AuSnSbTe₃ (space group P2₁/m) / HISS / calculated band-gap energy 0.66 eV
CaLa₃Pt₂Si₂ (space group Pm) / GGA-PBEsol / polycrystalline longitudinal sound velocity 3.684 km/s / transverse sound velocity v_t of the polycrystalline aggregate 1.709 km/s / Debye characteristic temperature from elastic data 197.1 K
CaHf₂Ir₂ (100) (space group I4/mmm), 4.4 Å thick / optB86b-vdW (remark: doubtful) / average DOS within approximately ±0.2 eV of the Fermi level 0.943 states/eV per atom
AuCu₃ (space group P6₃/mmc), cobalt atom occupying a copper lattice site, 1-in-18 replacement / r2SCAN+rVV10 (remark: doubtful: it includes the strain energy of another functional's geometry) / substitution energy 0.61 eV
Hf₂Mo₂C₃ (space group C2/m) / PET-OMat-S (machine-learned potential) / incompressibility 218 GPa
Cu₂GeS₃ (space group Imm2), beryllium atom occupying a germanium lattice site, 1-in-5 replacement / r2SCAN+D3(BJ) / average DOS within approximately ±0.4 eV of the Fermi level 0.290 states/eV per atom
LaPt₄Zn₂Al (101̄0) (space group R3̄m), 6.2 Å thick / vdW-DF3-opt2 / vacuum work function 4.33 eV
Ag₄Cu (space group C2/c) / GGA-PBEsol / average DOS within approximately ±0.2 eV of the Fermi level 0.262 states/eV per atom
RuPd₃Si₄ (space group Pm) / HSE06 hybrid DFT / average DOS within approximately ±0.4 eV of the Fermi level 0.190 states/eV per atom
CaH₂F₄ (space group Fddd) / r2SCAN meta-GGA / mean atomic volume 10.5 Å3/atom
ordered GeS₀.₄Se₀.₄Te₀.₂ (space group R3m), neutral selenium on the sulfur site (site 1 of 2), 40-atom host supercell, chemical potentials taken from the elemental phases / AM05 (remark: doubtful: it includes the strain energy of another functional's geometry) / ΔE_f -0.16 eV
Sr₂MgGa₂As₄ (space group C2/m) / SevenNet-0 (machine-learned potential) / formation energy -0.74 eV/atom
LaRu₂P₂ (space group I4/mmm) / DFT-LDA / calculated band-gap energy 0.00 eV; vs observed: band gap 0 eV (a metal, no gap)
YAlO3, (010) film, about 11 Å thick (on the ordered crystal's own axes), with Se for the outermost O / DFT-LDA / ionization potential 5.40 eV
Ag7Al3 (space group P1), neutral Al vacancy (site 1 of 3), 30-atom cell, Al-rich / HSE06 hybrid DFT (remark: doubtful: it includes the strain energy of another functional's geometry) / ΔE_f 0.70 eV
RbLaTl₂I₆ (space group R3) / rMS-RPBEl / calculated largest gap near E_F 3.087 eV / calculated E_LUMO − E_HOMO 3.087 eV
LaAgSeTe (space group R3̄m) / DFT-LDA / calculated largest gap near E_F 1.280 eV / calculated E_LUMO − E_HOMO 1.280 eV
ordered PbHf₀.₅Ti₀.₅O₃ (space group Cm), neutral oxygen-site vacancy (site 4 of 4), 30-atom host supercell / HSE06 hybrid DFT (remark: doubtful) / calculated largest gap near E_F 1.636 eV
V₅Ru₂ (001) (space group C2/m), 13.1 Å thick / HSE06 hybrid DFT / average DOS within approximately ±0.2 eV of the Fermi level 0.539 states/eV per atom
PtAg₂ (101̄1) (space group P3̄m1), 9.2 Å thick / MGGAC / vacuum work function 4.61 eV
Ruddlesden-Popper Ba₂SnO₄ / PBE0 / calculated band-gap energy 5.12 eV
ordered Ga₀.₅Al₀.₅As₀.₅Sb₀.₅ (space group Cm), zinc atom occupying a gallium lattice site (site 1 of 3), 1-in-9 replacement / r2SCAN meta-GGA (remark: doubtful) / substitution energy 0.47 eV
WRu₃CoSi₅ (space group P4mm), copper atom occupying a ruthenium lattice site (next to 1 Co, 4 Ru, 8 Si and 1 W), 1-in-12 replacement / SG4 / average DOS within approximately ±0.4 eV of the Fermi level 0.471 states/eV per atom
tetragonal PbTiO3 (space group P4mm), V substituting for Ti, 25% V / LDA+U / total spin magnetic moment of the cell 1 μB / maximum site-projected spin moment 0.991 μB